First-principles data

Formula & Case & Theory & Remark & Result \\
\hline
hydroxylated α-cristobalite SiO$_{2}$(101) (single silanols, 4.9 OH/nm²) & band of the antisymmetric C-H stretch of CH3 bonded to Hf (2 modes per cell) at the reacting site after the step O-H* + HfCp2Me2 → O-Hf(C5H5)2Me* + CH4, 1.6 nm² cell & r2SCAN+rVV10 & such values missed their lab check in r2SCAN+rVV10; the product may have lower forms & minimum harmonic wavenumber among the band's modes 3062 cm-1; max. harmonic freq. in the band 3077 cm-1; harmonic vibrational frequency for an electric field normal to the surface 3077 cm-1; ω$_{harm}$ (E ∥ surface) 3063 cm-1 \\
β-Si3N4(0001) with 6.0 NH2 and 6.0 NH per nm² & band of the Si-N stretch of NH2 bonded to Si (2 modes per cell) at the reacting site after the step N-H* + Mo(NtBu)2(NMe2)2 → N-Mo(NtBu)2(NMe2)* + HNMe2, 1.5 nm² cell & r2SCAN+rVV10 & such values missed their lab check in r2SCAN+rVV10; the product may have lower forms & minimum harmonic wavenumber among the band's modes 842 cm-1; max. harmonic freq. in the band 851 cm-1 \\
bare Ru(0001) & band of the antisymmetric deformation of CH3 bonded to three Ru (4 modes per cell) at the reacting site before the step AlMe2* → AlMe* + Me* (earlier: AlMe3 monomer dissociates at its bond to Me), 1.0 nm² cell & r2SCAN+rVV10 & such values missed their lab check in r2SCAN+rVV10; one Me had left the Al atom beforehand, which the equation doesn't show; other bonds also changed, which the equation doesn't show & minimum harmonic wavenumber among the band's modes 1306 cm-1; max. harmonic freq. in the band 1326 cm-1 \\
Si(100)-2×1 saturated with one NH$_{2}$ and one H per dimer (NH$_{2}$ groups aligned on one side of the row) & band of the symmetric C-H stretch of CH3 bonded to N (3 modes per cell) at the reacting site after the step N-H* + Hf(NEtMe)4 → N-Hf(NEtMe)3* + HNEtMe, 1.2 nm² cell & r2SCAN+rVV10 & the product may have lower forms & minimum harmonic wavenumber among the band's modes 2922 cm-1; max. harmonic freq. in the band 2932 cm-1; harmonic vibrational frequency for an electric field normal to the surface 2924 cm-1; ω$_{harm}$ (E ∥ surface) 2929 cm-1 \\
pristine Al(111) & band of the umbrella of CH3 bonded to N (mixed with the antisymmetric deformation of CH3 bonded to N; 9 modes per cell) at the reacting site after the step Hf(NMe2)4 → Hf(NMe2)3* + NMe2*, 1.1 nm² cell & r2SCAN+rVV10 & such values missed their lab check in r2SCAN+rVV10; the product may have lower forms & minimum harmonic wavenumber among the band's modes 1410 cm-1; max. harmonic freq. in the band 1445 cm-1 \\
pristine Ir(111) & band of the antisymmetric deformation of CH3 bonded to C (4 modes per cell) at the reacting site after the step ZnEt* → Zn* + Et* (earlier: ZnEt2 dissociates at its bond to Et), 1.0 nm² cell & r2SCAN+rVV10 & such values missed their lab check in r2SCAN+rVV10; noisy force constants; the product may have lower forms & minimum harmonic wavenumber among the band's modes 1442 cm-1; max. harmonic freq. in the band 1452 cm-1 \\